HSE06-D3(BJ)//r²SCAN+rVV10 gives the ligand transfer F* + TiCl4 → Cl* + TiFCl3, which hands Cl to a top Ga atom (originally bonded to 5 F) on amorphous GaF3 (1.39 nm² cell) (remark: not checked against measurements; one site of one small amorphous model) a ΔE of the deepest bound state found vs. the separated reactants of -2.15 eV and a reaction energy from the deepest bound state found to the separated products of 1.55 eV.
r²SCAN+rVV10 gives the ligand transfer F* + MoO2Cl2 → Cl* + MoO2FCl, which hands Cl to a top Zn atom (originally bonded to 4 F and 1 O) on fluorinated w-ZnO(10-10) (11.9 F/nm²) (surface area of 1.34 nm² per cell) (remark: not checked against measurements; the surface is metastable, as it has a lower form) a ΔE of the deepest bound state found vs. the separated reactants of -1.62 eV.
r²SCAN+rVV10 gives the ligand transfer F* + BBr3 → Br* + BFBr2, which hands Br to the added Al atom (originally bonded to 5 F) on α-AlF₃(01-12) with a single AlF₃ ad-unit (surface area of 1.92 nm² per cell) (remark: not checked against measurements) a ΔE of the deepest bound state found vs. the separated reactants of -1.55 eV and a reaction energy from the deepest bound state found to the separated products of 1.21 eV.
RPBE//r²SCAN+rVV10 predicts that the ligand transfer F* + Zn(CH3)2 → CH3* + ZnF(CH3), which hands CH3 to a top Hf atom (originally bonded to 5 F and 3 O) on fluorinated m-HfO₂(-111), F areal density 18.3 × 10¹⁴ cm⁻² (surface area of 1.31 nm² per cell) (remark: not checked against measurements; the starting site has a lower form; the surface is metastable, as it has a lower form) has a ΔE of the deepest bound state found vs. the separated reactants of -0.87 eV and a reaction energy from the deepest bound state found to the separated products of 2.20 eV.
HSE06-D3(BJ)//r²SCAN+rVV10 predicts that the ligand transfer F* + SiHCl(CH3)2 → H* + SiFCl(CH3)2, which hands H to a top Al atom (originally bonded to 2 O and 2 F) on fluorinated α-Al₂O₃(0001) with 10.2×10¹⁴ F/cm² (surface area of 1.37 nm² per cell) (remark: not checked against measurements; the starting site has a lower form) has a ΔE of the deepest bound state found vs. the separated reactants of -0.60 eV and a reaction energy from the deepest bound state found to the separated products of 0.87 eV.
ωB97M-V//r²SCAN+rVV10 gives the ligand transfer F* + SiBr(CH3)3 → Br* + SiF(CH3)3, which hands Br to a top La atom (originally bonded to 9 F) on LaF₃(0001) (surface area of 1.33 nm² per cell) (remark: not checked against measurements) a ΔE of the deepest bound state found vs. the separated reactants of -1.54 eV and a reaction energy from the deepest bound state found to the separated products of 0.84 eV.